DFT results

formula	symmetry	case	functional	remark	result	expt.
K2BiInS4	P2/c	-	r2SCAN+rVV10	-	formation energy -1.0 eV per atom	-
Sn3(SO4)2(SeO4)4	P-1	-	r2SCAN+rVV10	-	bulk modulus 32 GPa	-
PdAg2F	R3m	-	r2SCAN	-	net magnetic moment 0.0 μB per atom	-
Hg5In2Te8	I-4m2	-	r2SCAN+rVV10	-	formation energy -0.3 eV per atom	-
TiAl2Si	Pmma	(001) surface	r2SCAN	-	surface energy 0.9 J/m²	-
CaNi8Zn11Ge4(110) surface	Imm2	-	RPBE	relaxed again to a volume 9% larger than its try's	adsorption energy of O by RPBE -0.71 eV; adsorption energy of CO by RPBE -1.18 eV; adsorption energy of O less that of CO by RPBE 0.47 eV	-
Tl2TiF6	R-3m	-	r2SCAN	-	volume 17 Å³ per atom	-
CsBiO3	P63/mmc	-	r2SCAN, with faces that a learned potential relaxed and DFT didn't	-	formation energy of a 5 nm particle, from slabs that a learned potential relaxed and DFT didn't -1.075 eV per atom	-
In4Hf3O12	P-1	-	r2SCAN	-	shear modulus 67 GPa; Young's modulus 179 GPa	-
α-quartz SiO2	P3121	(10-11) surface	r2SCAN	-	surface energy 1.3 J/m²	surface energy 0.5 J/m² (quartz, (10-11) face, 77 K)
Li3BiMg2O6	Fddd	-	r2SCAN+rVV10	-	electrons' distance to the next band at their edge 0.78 eV; holes' least distance to the next band, among the states near their edge 0.00 eV; hole mass in the lightest direction 1.37 mₑ; hole mass in the heaviest direction 10.35 mₑ; distance from the holes' edge to the other spin's 0.00 eV; holes' distance to the next band at their edge 0.12 eV	-
Sc3Ni6Si2(110) surface	Im-3m	ISPIN = 1	PBEsol	-	surface energy 2.0 J/m²	-
Ir6ZnGa5	Immm	(100) surface	RPBE	-	adsorption energy of H by RPBE -0.53 eV; adsorption energy of OH by RPBE 0.34 eV; adsorption energy of H less that of OH by RPBE -0.87 eV	-
Ag3TaS4	P-43m	-	HSE06	-	computed band gap 2.7 eV	-
NaLi2Mg6Ga3Te12	P1	-	r2SCAN+rVV10	-	volume 32 Å³ per atom	-
SrIrPb2	Cmcm	-	rev-vdW-DF2	-	formation energy -0.3 eV per atom	-
Ca4IrSn12	Im-3m	-	r2SCAN	-	density 6.64 g/cm³; energy above competing phases 117 meV/atom; cohesive energy 3.54 eV/atom; states at Fermi level 0.40 per eV per atom	-
Ta2MoBAs	Cmcm	-	r2SCAN+rVV10	-	density 12.36 g/cm³; energy above competing phases 227 meV/atom; cohesive energy 6.79 eV/atom; states at Fermi level 0.56 per eV per atom	-
RbNb2O4	Pmmn	-	r2SCAN	-	volume 15 Å³ per atom	-
Mg15AlTe8Se8	R3m	-	HSEsol	-	computed band gap with spin-orbit coupling 1.16 eV; density 3.63 g/cm³; energy above competing phases 70 meV/atom	-
K4Bi3SbO12	R3	-	HSE06	-	computed band gap 2.3 eV	-
ScPt5Si(113) surface	P4/mmm	-	PBEsol	-	work function 5.1 eV	-
MgCuGa2(103) surface	P4/mmm	-	r2SCAN	-	work function 4.1 eV	-
KCu2SbSe4	I-42m	-	r2SCAN+rVV10	-	density 4.87 g/cm³; energy above competing phases 116 meV/atom; cohesive energy 3.23 eV/atom	-